First-principles data

r2SCAN+rVV10 gives one CO2 molecule in SiO2 (amorphous, ordinary density, from bond switching) (at one cell's lowest site, centred 2.68 Å from the nearest atom of the undisturbed glass, closest contact C to O 2.73 Å, at rest) (remark: the glass is a bond-switching model) an ω_harm of the guest (7th highest mode, fixed host) of 110 1/cm, an ω_harm of the guest (8th highest mode, fixed host) of 90 1/cm and an ω_harm of the guest (9th highest mode, fixed host) of 80 1/cm.
r2SCAN+rVV10 predicts that one Cl2 molecule in Si27C18O45H54 model of organosilicate glass (SiCOH) with a methyl-to-silicon ratio of 2:3 (at one cell's lowest site, centred 2.29 Å from the nearest atom of the undisturbed glass, closest contact Cl to O 2.71 Å, at rest) (remark: the glass is a bond-switching model; for the intact gas, which may also react with the glass) has a maximum guest harmonic frequency in the frozen-host approximation of 520 1/cm, a 2nd highest harmonic vibrational wavenumber of the guest in the rigid glass of 130 1/cm, a 3rd highest harmonic vibrational wavenumber of the guest in the rigid glass of 100 1/cm, an ω_harm of the guest (4th highest mode, fixed host) of 80 1/cm, an ω_harm of the guest (5th highest mode, fixed host) of 70 1/cm and an ω_harm of the guest (6th highest mode, fixed host) of 40 1/cm.
r2SCAN+rVV10 predicts that one CH4 molecule in amorphous SiOCN with 11 at.% H (Si40O40N18C10H14 model) (at one cell's lowest site, centred 2.76 Å from the nearest atom of the undisturbed glass, closest contact H to H 2.24 Å, at rest) (remark: the glass is a bond-switching model) has a maximum guest harmonic frequency in the frozen-host approximation of 3130 1/cm, a 2nd highest harmonic vibrational wavenumber of the guest in the rigid glass of 3120 1/cm, a 3rd highest harmonic vibrational wavenumber of the guest in the rigid glass of 3110 1/cm, an ω_harm of the guest (4th highest mode, fixed host) of 3000 1/cm, an ω_harm of the guest (5th highest mode, fixed host) of 1550 1/cm and an ω_harm of the guest (6th highest mode, fixed host) of 1540 1/cm.
r2SCAN+rVV10 predicts that one NH3 molecule in phosphorus-doped oxide (PSG) with 1 P per 8 Si (Si32P4O74 cell) (at one cell's lowest site, centred 2.22 Å from the nearest atom of the undisturbed glass, closest contact H to O 1.91 Å, at rest) (remark: the glass is a bond-switching model) has an ω_harm of the guest (7th highest mode, fixed host) of 890 1/cm, an ω_harm of the guest (8th highest mode, fixed host) of 810 1/cm, an ω_harm of the guest (9th highest mode, fixed host) of 450 1/cm, an ω_harm of the guest (10th highest mode, fixed host) of 370 1/cm, an ω_harm of the guest (11th highest mode, fixed host) of 340 1/cm and an ω_harm of the guest (12th highest mode, fixed host) of 270 1/cm.
r2SCAN+rVV10 gives one Ne atom in a-SiCN:H with 39 at.% H (modeled as Si36N22C28H54) (at one cell's lowest site, centred 2.67 Å from the nearest atom of the undisturbed glass, closest contact Ne to H 2.67 Å, at rest) (remark: the glass is a bond-switching model) a maximum guest harmonic frequency in the frozen-host approximation of 40 1/cm, a 2nd highest harmonic vibrational wavenumber of the guest in the rigid glass of 30 1/cm and a 3rd highest harmonic vibrational wavenumber of the guest in the rigid glass of 30 1/cm.
r2SCAN+rVV10 gives one Kr atom in a-SiCN:H with 21 at.% H (modeled as Si46N32C26H28) (at one cell's lowest site, centred 2.54 Å from the nearest atom of the undisturbed glass, closest contact Kr to H 2.60 Å, at rest) (remark: the glass is a bond-switching model) a maximum guest harmonic frequency in the frozen-host approximation of 70 1/cm, a 2nd highest harmonic vibrational wavenumber of the guest in the rigid glass of 50 1/cm and a 3rd highest harmonic vibrational wavenumber of the guest in the rigid glass of 30 1/cm.
r2SCAN+rVV10 gives one Kr atom in fluorosilicate glass (SiOF) with 7% F (modelled as Si36F8O68) (at one cell's lowest site, centred 3.19 Å from the nearest atom of the undisturbed glass, closest contact Kr to O 3.27 Å, at rest) (remark: the glass is a bond-switching model) a maximum guest harmonic frequency in the frozen-host approximation of 60 1/cm, a 2nd highest harmonic vibrational wavenumber of the guest in the rigid glass of 50 1/cm and a 3rd highest harmonic vibrational wavenumber of the guest in the rigid glass of 40 1/cm.
r2SCAN+rVV10 predicts that one He atom in organosilicate glass (SiCOH) with CH3/Si = 1/3 (Si30C10O55H30 model) (at one cell's bottleneck, in a ring of 9 Si and 9 O atoms, centred 2.13 Å from the nearest atom of the undisturbed glass, closest contact He to H 2.21 Å, at the transition state) (remark: the glass is a bond-switching model; the top is approximate, as no saddle converged) has a maximum guest harmonic frequency in the frozen-host approximation of 270 1/cm and a 2nd highest harmonic vibrational wavenumber of the guest in the rigid glass of 240 1/cm.
r2SCAN+rVV10 predicts that one He atom in amorphous silicon oxycarbide with 9% C and no H (modelled as Si42C10O64) (at one cell's bottleneck, in a ring of 7 Si and 7 O atoms, centred 2.3 Å from the nearest atom of the undisturbed glass, closest contact He to O 2.38 Å, at the transition state) (remark: the glass is a bond-switching model) has a maximum guest harmonic frequency in the frozen-host approximation of 380 1/cm and a 2nd highest harmonic vibrational wavenumber of the guest in the rigid glass of 250 1/cm.
r2SCAN+rVV10 predicts that one H2O molecule in hybrid organosilica glass (SiCOH) with CH2 substituted for one in four bridging oxygens (simulation cell Si32C16O48H32) (at one cell's bottleneck, centred 1.75 Å from the nearest atom of the undisturbed glass, closest contact H to O 1.89 Å, at the transition state) (remark: the glass is a bond-switching model) has an ω_harm of the guest (7th highest mode, fixed host) of 240 1/cm and an ω_harm of the guest (8th highest mode, fixed host) of 130 1/cm.
r2SCAN+rVV10 predicts that one H2O molecule in amorphous Si4O5N2 (at one cell's lowest site, centred 2.66 Å from the nearest atom of the undisturbed glass, closest contact H to O 2.11 Å, at rest) (remark: a learned potential made the glass; for the intact gas, which may also react with the glass) has a maximum guest harmonic frequency in the frozen-host approximation of 3810 1/cm, a 2nd highest harmonic vibrational wavenumber of the guest in the rigid glass of 3690 1/cm, a 3rd highest harmonic vibrational wavenumber of the guest in the rigid glass of 1590 1/cm, an ω_harm of the guest (4th highest mode, fixed host) of 540 1/cm, an ω_harm of the guest (5th highest mode, fixed host) of 460 1/cm and an ω_harm of the guest (6th highest mode, fixed host) of 320 1/cm.
r2SCAN+rVV10 predicts that one NO molecule in amorphous hydrogenated silicon nitride (SiN:H) with 20 atomic percent hydrogen (simulation cell Si44N62H26) (at one cell's bottleneck, centred 1.8 Å from the nearest atom of the undisturbed glass, closest contact O to H 2.03 Å, at the transition state) (remark: the glass is a bond-switching model; bonds of the glass change; the search can miss sites where the gas takes an electron or reacts; for the intact gas, which may also react with the glass; the gas reacts beyond the saddle) has a maximum guest harmonic frequency in the frozen-host approximation of 1810 1/cm, a 2nd highest harmonic vibrational wavenumber of the guest in the rigid glass of 380 1/cm, a 3rd highest harmonic vibrational wavenumber of the guest in the rigid glass of 320 1/cm, an ω_harm of the guest (4th highest mode, fixed host) of 290 1/cm and an ω_harm of the guest (5th highest mode, fixed host) of 220 1/cm.
r2SCAN+rVV10 gives one N2 molecule in a-HfSiO4 (at one cell's lowest site, centred 2.97 Å from the nearest atom of the undisturbed glass, closest contact N to O 2.84 Å, at rest) (remark: a learned potential made the glass) a maximum guest harmonic frequency in the frozen-host approximation of 2490 1/cm, a 2nd highest harmonic vibrational wavenumber of the guest in the rigid glass of 170 1/cm, a 3rd highest harmonic vibrational wavenumber of the guest in the rigid glass of 160 1/cm, an ω_harm of the guest (4th highest mode, fixed host) of 110 1/cm, an ω_harm of the guest (5th highest mode, fixed host) of 90 1/cm and an ω_harm of the guest (6th highest mode, fixed host) of 50 1/cm.
r2SCAN+rVV10 predicts that one H2O molecule in borophosphosilicate glass with three B and two P to 14 Si (modelled as Si28B6P4O75) (at one cell's lowest site, centred 1.93 Å from the nearest atom of the undisturbed glass, closest contact H to O 1.36 Å, at rest) (remark: the glass is a bond-switching model) has an ω_harm of the guest (7th highest mode, fixed host) of 540 1/cm, an ω_harm of the guest (8th highest mode, fixed host) of 360 1/cm and an ω_harm of the guest (9th highest mode, fixed host) of 290 1/cm.